Computed values

A 2D form of CdCl2-type cobalt(II) chloride (2 ML) was studied in r²SCAN+rVV10, where its E_vac − E_VBM equals 6.87 eV. Within PBEsol, the anatase titania(100) surface (I4₁/amd) (3.8 Å thick film) is found to have an E_vac − E_VBM of 7.43 eV. In experiments on TiO2 (anatase, I41/amd), the ionisation energy is 7.3 eV (valence band maximum relative to vacuum). A 2D form of V₂MoO₈ (vanadium molybdenum oxide) (Cm) (2 ML) was studied in LDA (remark: doubtful), where its E_vac − E_VBM equals 8.52 eV. Within revPBE, a 2D form of hafnium disulphide is found to have an E_vac − E_VBM of 6.27 eV. Within HSE06, a 2D form of ordered Bi₂Te₁.₅S₁.₅ is found to have an E_vac − E_VBM of 5.96 eV. A film with its surfaces parallel to the (112̄0) planes of germanium monotelluride (thickness ≈ 8 Å, Sn substituted for the outermost Ge) was studied in LDA, where its E_vac − E_VBM equals 4.47 eV. Within PBE, the ordered InP₀.₅As₀.₅(112̄0) surface (R3m) (8.6 Å thick film) is found to have an E_vac − E_VBM of 5.07 eV. A sheet of Pd2TeSe2S was studied in PBE (remark: doubtful), where its E_vac − E_VBM equals 5.10 eV. the alpha-vanadium(V) oxide(010) surface (Pmmn) (11.7 Å thick film) was studied in LDA, where its E_vac − E_VBM equals 6.91 eV. A (010)-oriented surface of TlGaAlP₃ (thallium gallium aluminum phosphide) (Imm2) (4.0 Å thick film) was studied in LDA, where its E_vac − E_VBM equals 5.41 eV. Within PBE, the Al₃PAs₂(010) surface (Imm2) (12.0 Å thick film) is found to have an E_vac − E_VBM of 5.41 eV. A (110)-oriented surface of YScN₂ (yttrium scandium nitride) (P4/mmm) (4.7 Å thick film) was studied in PBE, where its E_vac − E_VBM equals 2.84 eV.